Relaxed structures from a DFT study of the reaction O-AlMe2* + AcOH → O-AlMe(OAc)* + CH4 (co-reactant's ligand exchange; following O-H* + AlMe3 → O-AlMe2* + CH4; the grafted Al is bonded to one O and one OH of the surface) on α-cristobalite SiO2(101) with 4.9 single silanols per nm²

They can include metastable forms, forms that only their symmetry keeps from distorting, and reference structures, such as a clean host or a free molecule. Many lattices were held, and may come from another functional. Learned potentials proposed many of the starting structures, and made any amorphous part.

A slab (1 Al, 3 C, 21 H, 66 O and 32 Si atoms), relaxed in r2SCAN+rVV10 with the first 40 atoms held:
123
Lattice="12.8567 0 0 -2.0524 12.6918 0 0 0 27.5" pbc="T T F"
H 7.08 2.814 6
H 3.353 5.987 6
H -0.375 9.16 6
H 8.755 12.333 6
H 1.73 0.184 6.474
H 10.859 3.357 6.474
H 7.132 6.53 6.474
H 3.405 9.703 6.474
O 5.86 1.102 7.332
O 2.133 4.275 7.332
O 11.262 7.448 7.332
O 7.535 10.621 7.332
Si 6.589 2.542 7.355
Si 2.862 5.715 7.355
Si -0.866 8.888 7.355
Si 8.264 12.061 7.355
Si 2.254 0.295 7.843
O 9.267 0.518 7.773
Si 11.383 3.467 7.843
O 5.539 3.691 7.773
Si 7.656 6.64 7.843
O 1.812 6.864 7.773
Si 3.929 9.813 7.843
O 10.941 10.037 7.773
O 0 2.816 7.898
O 9.129 5.989 7.898
O 5.402 9.162 7.898
O 1.675 12.335 7.898
Si 5.232 0.017 8.345
O 2.383 1.84 8.29
Si 1.505 3.19 8.345
O 11.512 5.013 8.29
Si 10.634 6.363 8.345
O 7.785 8.186 8.29
Si 6.907 9.536 8.345
O 4.058 11.358 8.29
O 7.806 2.577 8.414
O 4.078 5.75 8.414
O 0.351 8.923 8.414
O 9.481 12.096 8.414
Si 5.376 4.891 8.849
Si 1.65 8.064 8.848
Si 9.106 1.72 8.853
O 10.408 2.675 8.866
O 6.68 5.846 8.866
O 2.954 9.019 8.867
Si 10.784 11.239 8.854
O -0.774 12.198 8.863
O 5.249 0.691 9.812
O 1.537 3.841 9.819
O 10.639 6.995 9.832
O 6.92 10.159 9.835
O 5.163 4.294 10.335
O 1.442 7.465 10.333
O 8.924 1.139 10.354
O 10.619 10.667 10.355
Si 4.569 0.419 11.245
O 0.068 2.184 11.221
O 1.774 11.678 11.172
Si 0.861 3.596 11.257
O 9.2 5.363 11.299
Si 9.993 6.777 11.295
O 5.483 8.51 11.306
Si 6.288 9.911 11.295
O 3.546 1.606 11.63
O -0.149 4.808 11.593
O 8.996 7.999 11.641
O 5.264 11.128 11.632
Si 9.422 1.366 11.881
Si 5.671 4.496 11.859
Si 1.949 7.681 11.853
Si -1.732 10.89 11.882
O 10.886 0.745 12.134
O 7.135 3.853 12.06
O 3.411 7.031 12.075
O -0.261 10.278 12.124
O 5.808 6.06 12.225
O 2.098 9.245 12.212
O -1.623 12.464 12.239
O 9.531 2.929 12.255
O 5.756 0.459 12.357
Si 12.435 1.135 12.364
O 2.017 3.608 12.389
Si 8.655 4.285 12.385
O 11.173 6.782 12.404
Si 4.951 7.415 12.388
O 7.454 9.959 12.412
Si 1.298 10.652 12.351
Si 5.026 12.312 12.695
O 8.366 0.574 12.838
Si 3.336 2.753 12.761
O 4.626 3.725 12.829
Si -0.363 5.919 12.754
O 0.906 6.927 12.84
Si 8.804 9.132 12.794
O 10.068 10.135 12.841
O 1.678 11.335 13.739
O -0.199 1.832 13.823
O 8.733 4.898 13.883
O 5.219 7.957 13.888
H 0.702 1.773 14.177
O 2.969 2.105 14.207
H -0.425 4.254 14.248
O -0.63 5.196 14.186
H 9.595 5.161 14.224
O 4.639 11.623 14.166
O 8.655 8.489 14.269
H 7.866 7.96 14.429
H 4.552 8.495 14.362
H 5.298 11.014 14.525
H 3.572 1.477 14.619
Al 2.729 11.265 15.105
H 1.888 7.193 15.289
O 3.503 9.535 15.264
H 5.368 1.011 15.729
C 2.455 9.108 15.913
C 4.95 0.137 16.244
C 2.286 7.664 16.197
O 1.618 9.991 16.203
H 3.245 7.197 16.42
H 3.991 0.423 16.692
H 1.569 7.514 17.002
H 3.576 12.64 17.085

A slab (1 Al, 3 C, 21 H, 66 O and 32 Si atoms), relaxed in r2SCAN+rVV10 with the first 40 atoms held:
123
Lattice="12.8567 0 0 -2.0524 12.6918 0 0 0 27.5" pbc="T T F"
H 7.08 2.814 6
H 3.353 5.987 6
H -0.375 9.16 6
H 8.755 12.333 6
H 1.73 0.184 6.474
H 10.859 3.357 6.474
H 7.132 6.53 6.474
H 3.405 9.703 6.474
O 5.86 1.102 7.332
O 2.133 4.275 7.332
O 11.262 7.448 7.332
O 7.535 10.621 7.332
Si 6.589 2.542 7.355
Si 2.862 5.715 7.355
Si -0.866 8.888 7.355
Si 8.264 12.061 7.355
Si 2.254 0.295 7.843
O 9.267 0.518 7.773
Si 11.383 3.467 7.843
O 5.539 3.691 7.773
Si 7.656 6.64 7.843
O 1.812 6.864 7.773
Si 3.929 9.813 7.843
O 10.941 10.037 7.773
O 0 2.816 7.898
O 9.129 5.989 7.898
O 5.402 9.162 7.898
O 1.675 12.335 7.898
Si 5.232 0.017 8.345
O 2.383 1.84 8.29
Si 1.505 3.19 8.345
O 11.512 5.013 8.29
Si 10.634 6.363 8.345
O 7.785 8.186 8.29
Si 6.907 9.536 8.345
O 4.058 11.358 8.29
O 7.806 2.577 8.414
O 4.078 5.75 8.414
O 0.351 8.923 8.414
O 9.481 12.096 8.414
Si 1.645 8.064 8.847
Si 9.104 1.718 8.858
O 10.408 2.672 8.867
Si 5.378 4.896 8.857
O 6.684 5.845 8.865
O 2.955 9.014 8.868
Si 10.783 11.239 8.854
O -0.775 12.199 8.863
O 5.24 0.669 9.823
O 1.534 3.83 9.823
O 10.646 6.994 9.83
O 6.967 10.161 9.828
O 1.396 7.462 10.324
O 8.904 1.149 10.364
O 5.175 4.37 10.374
O 10.615 10.663 10.352
O 0.048 2.165 11.212
O 5.516 8.457 11.204
O 1.741 11.673 11.205
Si 4.564 0.399 11.262
Si 0.846 3.574 11.253
O 9.226 5.311 11.262
Si 9.991 6.744 11.279
Si 6.305 9.872 11.263
O 3.569 1.61 11.645
O -0.169 4.785 11.584
O 8.967 7.943 11.626
O 5.26 11.075 11.566
Si 1.902 7.671 11.844
Si 9.376 1.334 11.907
Si 5.639 4.563 11.916
Si 11.094 10.88 11.887
O 3.374 7.027 12.015
O 10.856 0.746 12.145
O 7.111 3.948 12.138
O 2.057 9.23 12.21
O -0.295 10.269 12.15
O 9.45 2.89 12.326
Si 4.884 7.488 12.343
O -1.66 12.453 12.253
O 5.758 0.401 12.368
Si 12.407 1.129 12.365
O 1.994 3.583 12.392
Si 8.659 4.298 12.402
O 5.736 6.113 12.375
O 11.159 6.767 12.398
O 7.43 9.891 12.42
Si 1.265 10.639 12.382
Si -0.386 5.892 12.748
Si 5.01 12.21 12.679
O 8.339 0.489 12.843
Si 3.326 2.751 12.773
O 4.596 3.748 12.848
O 0.887 6.892 12.839
Si 8.792 9.073 12.786
O 10.021 10.118 12.821
O 5.016 8.342 13.724
O -0.22 1.84 13.817
O 1.641 11.288 13.783
O 8.841 4.996 13.862
H 4.992 10.469 14.087
O 4.609 11.367 14.07
H 0.675 1.76 14.18
O 2.963 2.103 14.217
H -0.428 4.226 14.242
H 9.747 5.063 14.196
O -0.7 5.15 14.163
O 8.689 8.395 14.248
H 8.361 7.491 14.298
H 4.309 8.377 14.39
H 3.596 1.518 14.652
Al 2.782 11.348 15.084
H 5.62 1.128 15.302
O 3.314 9.545 15.478
C 5.197 0.359 15.961
C 2.319 9.425 16.302
H 4.314 0.775 16.462
H 2.586 7.313 16.525
O 1.637 10.46 16.481
H 5.941 0.224 16.756
H 0.958 7.938 16.937
C 2.029 8.132 16.977
H 2.307 8.219 18.031

A slab (1 Al, 3 C, 21 H, 66 O and 32 Si atoms), relaxed in r2SCAN+rVV10 with the first 40 atoms held:
123
Lattice="12.8567 0 0 -2.0524 12.6918 0 0 0 27.5" pbc="T T F"
H 7.08 2.814 6
H 3.353 5.987 6
H -0.375 9.16 6
H 8.755 12.333 6
H 1.73 0.184 6.474
H 10.859 3.357 6.474
H 7.132 6.53 6.474
H 3.405 9.703 6.474
O 5.86 1.102 7.332
O 2.133 4.275 7.332
O 11.262 7.448 7.332
O 7.535 10.621 7.332
Si 6.589 2.542 7.355
Si 2.862 5.715 7.355
Si -0.866 8.888 7.355
Si 8.264 12.061 7.355
Si 2.254 0.294 7.843
O 9.266 0.518 7.774
Si 11.383 3.467 7.843
O 5.539 3.691 7.774
Si 7.656 6.64 7.843
O 1.812 6.864 7.774
Si 3.929 9.813 7.843
O 10.942 10.037 7.774
O 0 2.816 7.898
O 9.129 5.989 7.898
O 5.402 9.162 7.898
O 1.675 12.335 7.898
Si 5.232 0.017 8.345
O 2.383 1.84 8.29
Si 1.505 3.19 8.345
O 11.512 5.013 8.29
Si 10.634 6.363 8.345
O 7.785 8.186 8.29
Si 6.907 9.536 8.345
O 4.058 11.358 8.29
O 7.806 2.577 8.414
O 4.078 5.75 8.414
O 0.351 8.923 8.414
O 9.48 12.096 8.414
Si 9.106 1.719 8.853
O 10.408 2.676 8.866
Si 5.377 4.891 8.854
O 6.68 5.848 8.866
Si 1.648 8.063 8.851
O 2.954 9.017 8.867
Si 10.786 11.238 8.859
O -0.776 12.202 8.863
O 5.226 0.692 9.807
O 1.53 3.852 9.813
O 10.654 7.004 9.824
O 6.899 10.171 9.831
O 1.43 7.458 10.331
O 8.92 1.146 10.354
O 5.192 4.311 10.355
O 10.644 10.667 10.366
O 0.072 2.192 11.222
Si 0.844 3.615 11.245
O 1.759 11.713 11.247
Si 4.572 0.447 11.256
O 9.168 5.377 11.252
Si 9.974 6.784 11.266
O 5.477 8.532 11.312
Si 6.259 9.949 11.296
O 3.545 1.644 11.621
O -0.184 4.816 11.569
O 8.979 8.01 11.592
O 5.236 11.155 11.643
Si 9.404 1.376 11.885
Si 5.662 4.535 11.889
Si 1.923 7.681 11.858
Si -1.74 10.896 11.906
O 10.875 0.772 12.14
O 3.388 7.039 12.073
O 9.516 2.947 12.244
O 7.129 3.921 12.165
O 2.07 9.247 12.192
O -0.269 10.313 12.214
O 5.776 0.517 12.335
O 5.777 6.098 12.261
O -1.653 12.472 12.257
Si 12.423 1.153 12.369
O 2.004 3.657 12.373
Si 8.676 4.318 12.383
O 11.13 6.792 12.4
Si 4.911 7.459 12.394
O 7.446 9.996 12.393
Si 1.304 10.658 12.41
Si 3.311 2.785 12.748
Si -0.403 5.924 12.735
Si 8.766 9.13 12.749
Si 5.015 12.315 12.749
O 8.358 0.6 12.846
O 0.87 6.918 12.828
O 10.044 10.118 12.838
O 4.612 3.75 12.851
O -0.2 1.856 13.825
O 1.736 11.271 13.822
O 8.91 4.979 13.856
O 5 8.069 13.894
O -0.745 5.174 14.142
H 0.711 1.815 14.155
O 2.919 2.136 14.188
H 9.828 4.964 14.168
H 5.873 8.315 14.225
O 8.437 8.411 14.171
O 4.679 11.714 14.215
H -0.396 4.281 14.261
H 8.77 7.517 14.308
H 3.471 1.438 14.572
Al 3.061 11.408 14.926
H 7.127 0.147 15.244
H 5.327 3.311 15.411
O 4.874 0.522 15.507
O 7.037 1.021 15.777
C 5.785 1.326 15.848
H 3.372 9.242 16.179
C 5.454 2.692 16.309
C 3.122 10.265 16.482
H 4.509 2.698 16.848
H 6.267 3.109 16.9
H 2.164 10.219 17.01
H 3.883 10.574 17.207

A slab (1 Al, 3 C, 21 H, 66 O and 32 Si atoms), relaxed in r2SCAN+rVV10 with the first 40 atoms held:
123
Lattice="12.8567 0 0 -2.0524 12.6918 0 0 0 27.5" pbc="T T F"
H 7.08 2.814 6
H 3.353 5.987 6
H -0.375 9.16 6
H 8.755 12.333 6
H 1.73 0.184 6.474
H 10.859 3.357 6.474
H 7.132 6.53 6.474
H 3.405 9.703 6.474
O 5.86 1.102 7.332
O 2.133 4.275 7.332
O 11.262 7.448 7.332
O 7.535 10.621 7.332
Si 6.589 2.542 7.355
Si 2.862 5.715 7.355
Si -0.866 8.888 7.355
Si 8.264 12.061 7.355
Si 2.254 0.294 7.843
O 9.266 0.518 7.774
Si 11.383 3.467 7.843
O 5.539 3.691 7.774
Si 7.656 6.64 7.843
O 1.812 6.864 7.774
Si 3.929 9.813 7.843
O 10.942 10.037 7.774
O 0 2.816 7.898
O 9.129 5.989 7.898
O 5.402 9.162 7.898
O 1.675 12.335 7.898
Si 5.232 0.017 8.345
O 2.383 1.84 8.29
Si 1.505 3.19 8.345
O 11.512 5.013 8.29
Si 10.634 6.363 8.345
O 7.785 8.186 8.29
Si 6.907 9.536 8.345
O 4.058 11.358 8.29
O 7.806 2.577 8.414
O 4.078 5.75 8.414
O 0.351 8.923 8.414
O 9.48 12.096 8.414
Si 9.1 1.719 8.846
Si 5.38 4.894 8.85
O 10.409 2.669 8.867
O 6.682 5.848 8.867
Si 1.649 8.068 8.865
O 2.96 9.012 8.865
Si 10.775 11.24 8.852
O -0.773 12.188 8.869
O 5.292 0.642 9.829
O 1.57 3.789 9.846
O 10.675 6.998 9.826
O 6.928 10.161 9.832
O 8.845 1.147 10.331
O 10.522 10.689 10.35
O 5.194 4.316 10.35
O 1.441 7.544 10.384
O 0.077 2.086 11.181
O 9.239 5.288 11.207
O 1.843 11.548 11.151
Si 4.638 0.288 11.258
Si 0.898 3.478 11.278
Si 10.024 6.706 11.267
O 5.527 8.454 11.258
Si 6.288 9.886 11.284
O 3.564 1.46 11.595
O -0.093 4.697 11.635
O 9 7.897 11.633
O 5.258 11.073 11.651
Si 9.376 1.322 11.846
Si 5.682 4.499 11.882
Si 1.909 7.709 11.932
Si 11.05 10.848 11.87
O 10.837 0.656 11.969
O -0.329 10.231 11.984
O 7.162 3.907 12.122
O 3.395 7.102 12.113
Si 12.349 1.085 12.323
O 9.541 2.879 12.253
O 5.743 6.046 12.323
O -1.711 12.397 12.344
O 5.774 0.338 12.405
O 2.04 3.391 12.437
Si 8.717 4.263 12.356
O 11.186 6.688 12.389
Si 4.939 7.449 12.393
O 1.987 9.245 12.427
O 7.466 9.902 12.393
Si 1.189 10.658 12.361
Si 3.42 2.602 12.711
O 8.353 0.563 12.833
O 4.648 3.643 12.802
Si -0.353 5.826 12.768
Si 8.774 9.032 12.765
Si 5.067 12.211 12.795
O 0.9 6.84 12.859
O 10.046 10.032 12.85
O 12.451 1.867 13.745
O 1.302 11.53 13.683
O 8.944 4.96 13.815
O 5.106 8.141 13.857
O 3.37 1.809 14.177
H -0.467 4.138 14.216
H 9.853 4.924 14.151
O -0.702 5.076 14.173
H 6.009 8.233 14.19
O 8.448 8.33 14.198
H 8.738 7.417 14.312
H 4.55 10.694 14.346
O 4.968 11.558 14.271
H 0.181 1.424 14.4
H 3.937 2.201 14.854
H 9.752 11.579 15.069
Al 0.986 12.496 15.069
O 1.257 0.417 15.219
C -1.163 11.98 15.758
H 5.349 0.459 15.961
O -0.237 11.169 15.975
C 10.261 11.714 16.03
C 4.371 0.249 16.409
H 9.802 12.572 16.524
H 10.143 10.81 16.622
H 4.095 1.114 17.025
H 2.469 12.108 17.104
